Computed values

Crystal  Case  Functional  Remark  Result
amorphous phase of In-Ga-Zn-O with 10:1:1 cation stoichiometry  O atom (bonded to 3 In and 1 Zn; 3.06 Å from the defect) at interstitial H (charge +1; as a hydroxyl; nearest metals In at 2.8 Å, In at 2.9 Å, In at 2.9 Å, In at 3.0 Å and In at 3.0 Å)  DFT (r2SCAN)  such values missed their lab check; a learned potential made the glass; includes a lasting rearrangement of the glass; the sign means little, as η is near 1  ¹⁷O quadrupole coupling constant (C_Q) -2.84 MHz; quadrupole asymmetry parameter η 0.90
amorphous In-Ga-Zn oxide (In:Ga:Zn = 2:1:3)  O atom (bonded to 3 In; 3.31 Å from the defect) at an O vacancy (charge +2; the missing O was bonded to 2 In and 2 Zn; nearest metals In at 2.4 Å, In at 2.4 Å, Zn at 2.6 Å, Zn at 3.4 Å and Zn at 3.5 Å)  HSE06 on r2SCAN geometries  such values missed their lab check; a learned potential made the glass  ¹⁷O quadrupole coupling constant (C_Q) 6.40 MHz
amorphous Ga-Zn oxide (Ga:Zn = 5:1)  O atom (bonded to 3 Ga at 1.78 to 2.09 Å), defect-free, quenched sample 7  r2SCAN with semicore states  such values missed their lab check; a learned potential made the glass  ¹⁷O quadrupole coupling constant (C_Q) 5.30 MHz
amorphous InZnO_x (In/Zn = 2/1)  O atom (bonded to 3 In; 3.35 Å from the defect) at an O vacancy holding two H (charge 0; as two H on metals; the missing O was bonded to 4 In; nearest metals In at 1.7 Å, In at 2.4 Å, In at 2.4 Å, In at 2.8 Å and Zn at 3.7 Å)  LAK on r2SCAN geometries  such values missed their lab check; a learned potential made the glass; includes a lasting rearrangement of the glass  ¹⁷O quadrupole coupling constant (C_Q) 5.64 MHz
amorphous phase of In-Ga-Zn-O with 1:1:4 cation stoichiometry  O atom (bonded to 1 Ga and 3 Zn; 3.11 Å from the defect) at an O vacancy (charge 0; the missing O was bonded to 2 Ga and 2 Zn; nearest metals Ga at 1.5 Å, Ga at 1.6 Å, Zn at 2.5 Å, Zn at 2.8 Å and Zn at 3.3 Å)  HSE06 on r2SCAN geometries  such values missed their lab check; a learned potential made the glass; includes a lasting rearrangement of the glass  ¹⁷O quadrupole coupling constant (C_Q) -2.30 MHz
amorphous Ga-Zn oxide (Ga:Zn = 1:1)  O atom (bonded to 2 Ga and 1 Zn; 3.00 Å from the defect) at an O vacancy (charge 0; the missing O was bonded to 2 Ga and 1 Zn; nearest metals Ga at 1.5 Å, Ga at 1.7 Å, Ga at 3.5 Å, Ga at 3.6 Å and Zn at 3.6 Å)  LAK on r2SCAN geometries  such values missed their lab check; a learned potential made the glass; includes a lasting rearrangement of the glass  ¹⁷O quadrupole coupling constant (C_Q) 4.38 MHz
Ga$_2$O$_3$ in the amorphous state  O atom (bonded to 3 Ga; 3.16 Å from the defect) at an O vacancy holding one H (charge +1; as H on metal; the missing O was bonded to 3 Ga; nearest metals Ga at 1.9 Å, Ga at 2.2 Å, Ga at 2.2 Å, Ga at 3.2 Å and Ga at 3.4 Å)  HSE06 on r2SCAN geometries  such values missed their lab check; a learned potential made the glass  ¹⁷O quadrupole coupling constant (C_Q) 5.91 MHz
amorphous phase of In-Ga-Zn-O with 3:2:1 cation stoichiometry  O atom (bonded to 2 In and 2 Ga at 1.85 to 2.22 Å), non-defective cell, melt-quench realization 4  LAK on r2SCAN geometries  such values missed their lab check; a learned potential made the glass  ¹⁷O quadrupole coupling constant (C_Q) 2.32 MHz
amorphous InGaO_x (In/Ga = 1/1)  O atom (bonded to 2 In and 2 Ga; 3.39 Å from the defect) at an O vacancy with one H 3.3 Å away (charge -1; as H on metal; the missing O was bonded to 1 In and 2 Ga; the metals nearest to the vacant site are In at 1.5 Å, Ga at 1.7 Å, Ga at 2.7 Å, Ga at 3.5 Å and In at 3.7 Å)  HSE06 on r2SCAN geometries  such values missed their lab check; a learned potential made the glass; metals trap two of the electrons, and in HSE06 such forms are almost never as stable as charge +1  ¹⁷O quadrupole coupling constant (C_Q) 3.50 MHz
amorphous InGaZnO4  O atom (bonded to 1 In, 1 Ga and 2 Zn; 3.23 Å from the defect) at an O vacancy with one H 2.6 Å away (charge -1; as H on metal; the missing O was bonded to 1 In, 1 Ga and 1 Zn; the metals nearest to the vacant site are In at 1.5 Å, Ga at 1.6 Å, Ga at 2.6 Å, Ga at 3.5 Å and Ga at 3.6 Å)  HSE06 on r2SCAN geometries  such values missed their lab check; a learned potential made the glass; the structure isn't a minimum in HSE06; metals trap two of the electrons, and in HSE06 such forms are almost never as stable as charge +1  ¹⁷O quadrupole coupling constant (C_Q) -2.41 MHz
amorphous GaZnO_x (Ga/Zn = 2/1)  O atom (bonded to 3 Ga; to 4 Ga without the defect; 3.73 Å from the defect) at interstitial H (charge +1; as a hydroxyl; nearest metals Ga at 2.3 Å, Zn at 2.6 Å, Zn at 2.6 Å, Ga at 3.0 Å and Zn at 3.3 Å)  DFT (r2SCAN)  such values missed their lab check; a learned potential made the glass  ¹⁷O quadrupole coupling constant (C_Q) 5.06 MHz; quadrupole asymmetry parameter η 0.36
amorphous InGaO_x (In/Ga = 1/5)  O atom (bonded to 2 In and 2 Ga; 2.54 Å from the defect) at interstitial H (charge +1; as a hydroxyl; nearest metals Ga at 2.3 Å, Ga at 2.5 Å, In at 2.8 Å, Ga at 2.8 Å and In at 3.3 Å)  LAK on r2SCAN geometries  such values missed their lab check; a learned potential made the glass; includes a lasting rearrangement of the glass  ¹⁷O quadrupole coupling constant (C_Q) 3.30 MHz
amorphous In-Zn oxide (In:Zn = 5:1)  O atom (bonded to 4 In; to 3 In without the defect; 2.71 Å from the defect) at an O vacancy holding two H (charge 0; as two H on metals; the missing O was bonded to 3 In; nearest metals In at 2.0 Å, In at 2.1 Å, In at 2.2 Å, In at 3.3 Å and Zn at 3.3 Å)  HSE06 on r2SCAN geometries  such values missed their lab check; a learned potential made the glass  ¹⁷O quadrupole coupling constant (C_Q) -1.47 MHz
amorphous phase of In-Ga-Zn-O with 3:1:1 cation stoichiometry  O atom (bonded to 1 In and 2 Zn at 1.96 to 2.01 Å), non-defective cell, melt-quench realization 7  r2SCAN with semicore states  such values missed their lab check; a learned potential made the glass  ¹⁷O quadrupole coupling constant (C_Q) 5.49 MHz
amorphous phase of In-Ga-Zn-O with 1:1:2 cation stoichiometry  O atom (bonded to 2 In and 1 Ga; 3.39 Å from the defect) at interstitial H (charge +1; as a hydroxyl; nearest metals Zn at 2.3 Å, Zn at 2.4 Å, Ga at 2.8 Å, Zn at 3.1 Å and Ga at 3.2 Å)  LAK on r2SCAN geometries  such values missed their lab check; a learned potential made the glass  ¹⁷O quadrupole coupling constant (C_Q) 4.03 MHz
amorphous GaZnO_x (Ga/Zn = 1/2)  O atom (bonded to 1 Ga and 2 Zn; 3.01 Å from the defect) at an O vacancy (charge 0; the missing O was bonded to 1 Ga and 2 Zn; nearest metals Ga at 1.5 Å, Zn at 1.5 Å, Zn at 2.1 Å, Ga at 3.2 Å and Zn at 3.4 Å)  LAK on r2SCAN geometries  such values missed their lab check; a learned potential made the glass  ¹⁷O quadrupole coupling constant (C_Q) 3.62 MHz
In$_2$O$_3$ in the amorphous state  O atom (bonded to 4 In at 2.08 to 2.28 Å) (the lower in coupling of 2 such), non-defective cell, melt-quench realization 7  LAK on r2SCAN geometries  such values missed their lab check; a learned potential made the glass; the sign means little, as η is near 1  ¹⁷O quadrupole coupling constant (C_Q) -1.96 MHz
amorphous In-Ga-Zn oxide (In:Ga:Zn = 1:4:1)  O atom (bonded to 1 In and 2 Ga; 3.98 Å from the defect) at interstitial H (charge -1; as H on metal; nearest metals Zn at 1.7 Å, In at 1.8 Å, Ga at 2.8 Å, Ga at 2.9 Å and Ga at 3.4 Å)  LAK on r2SCAN geometries  such values missed their lab check; a learned potential made the glass; usually not the lowest form at this charge  ¹⁷O quadrupole coupling constant (C_Q) 5.45 MHz
amorphous phase of In-Ga-Zn-O with 2:3:1 cation stoichiometry  O atom (bonded to 3 Ga; to 1 In and 2 Ga without the defect; 2.69 Å from the defect) at an O vacancy with one H 6.0 Å away (charge -1; as H on metal; the missing O was bonded to 1 In and 2 Ga; the metals nearest to the vacant site are In at 2.0 Å, Zn at 2.3 Å, Ga at 2.5 Å, Ga at 3.0 Å and In at 3.1 Å)  LAK on r2SCAN geometries  such values missed their lab check; a learned potential made the glass; it may ionize in a larger cell; metals trap two of the electrons, and in HSE06 such forms are almost never as stable as charge +1  ¹⁷O quadrupole coupling constant (C_Q) 4.16 MHz
amorphous In-Zn oxide (In:Zn = 1:3)  O atom (bonded to 4 Zn; 3.77 Å from the defect) at an O vacancy with one H 3.2 Å away (charge -1; as H on metal; the missing O was bonded to 4 Zn; the metals nearest to the vacant site are Zn at 1.5 Å, Zn at 1.6 Å, Zn at 2.0 Å, Zn at 2.7 Å and Zn at 3.2 Å)  HSE06 on r2SCAN geometries  such values missed their lab check; a learned potential made the glass; it may ionize in a larger cell; metals trap two of the electrons, and in HSE06 such forms are almost never as stable as charge +1  ¹⁷O quadrupole coupling constant (C_Q) 2.59 MHz
amorphous phase of In-Ga-Zn-O with 2:1:2 cation stoichiometry  O atom (bonded to 1 In, 1 Ga and 1 Zn; 3.66 Å from the defect) at interstitial H (charge +1; as a hydroxyl; nearest metals Zn at 2.4 Å, Zn at 2.4 Å, In at 2.5 Å, In at 2.6 Å and Ga at 2.7 Å)  LAK on r2SCAN geometries  such values missed their lab check; a learned potential made the glass  ¹⁷O quadrupole coupling constant (C_Q) 4.49 MHz
amorphous InGaO_x (In/Ga = 1/2)  O atom (bonded to 1 In and 2 Ga at 1.81 to 2.19 Å), non-defective cell, melt-quench realization 8  LAK on r2SCAN geometries  such values missed their lab check; a learned potential made the glass  ¹⁷O quadrupole coupling constant (C_Q) 5.31 MHz
amorphous InZnO_x (In/Zn = 1/5)  O atom (bonded to 2 In and 2 Zn; 3.36 Å from the defect) at interstitial H (charge -1; as a hydroxyl; nearest metals Zn at 2.4 Å, Zn at 2.4 Å, Zn at 2.7 Å, Zn at 2.7 Å and Zn at 3.0 Å)  DFT (r2SCAN)  such values missed their lab check; a learned potential made the glass; it may ionize in a larger cell; metals trap two of the electrons, and in HSE06 such forms are almost never as stable as charge +1; includes a lasting rearrangement of the glass  ¹⁷O quadrupole coupling constant (C_Q) 1.62 MHz; quadrupole asymmetry parameter η 0.65
amorphous InZnO_x (In/Zn = 1/1)  O atom (bonded to 3 In; 2.88 Å from the defect) at an O vacancy holding one H (charge +1; as H on metal; the missing O was bonded to 1 In and 3 Zn; nearest metals Zn at 2.0 Å, In at 2.2 Å, Zn at 2.3 Å, In at 3.0 Å and Zn at 3.1 Å)  LAK on r2SCAN geometries  such values missed their lab check; a learned potential made the glass; includes a lasting rearrangement of the glass  ¹⁷O quadrupole coupling constant (C_Q) 2.36 MHz